Computed values

| Crystal | Space group | Theory | Remark | Magnetization M [μ_B/atom] |
|---|---|---|---|---|
| hexagonal Nd3Mn3Fe8B4 | P6/mmm | r2SCAN meta-GGA | 4f moments left out | 1.37 |
| monoclinic Cu2ZrTiO6 | C2/c | r2SCAN meta-GGA | - | 0.00 |
| orthorhombic K3Ti3N5 | Cmc21 | HSE06 hybrid DFT | - | 0.00 |
| tetragonal V2AgAl | I4/mmm | r2SCAN meta-GGA | - | 0.00 |
| orthorhombic LiBe3BO5 | Pmn21 | r2SCAN meta-GGA | - | 0.00 |
| monoclinic AuCrF3 | C2/m | r²SCAN+U | - | 0.00 |
| BaCa2V18O48 | P-1 | r²SCAN+U | - | 0.00 |
| orthorhombic SrLa2Re4O12 | Pmm2 | HSE06 hybrid DFT | - | 0.00 |
| orthorhombic ThFe2GeC | Cmcm | r2SCAN meta-GGA | - | 0.00 |
| trigonal Ga7C | P-3m1 | r2SCAN meta-GGA | - | 0.00 |
| orthorhombic Ga2SiS5 | Cmc21 | r²SCAN+rVV10 | - | 0.00 |
| monoclinic copper metasilicate | P21/c | r²SCAN+U | - | 0.00 |
| CaSc2Si2 | P4/mbm | r2SCAN meta-GGA | - | 0.00 |
| orthorhombic Cu2GeSiO6 | Pmmn | r²SCAN+U | - | 0.00 |
| cubic MgZn3S4 | P-43m | r2SCAN meta-GGA | - | 0.00 |
| K4Ti2NH2OF15 | P1 | r2SCAN meta-GGA | - | 0.00 |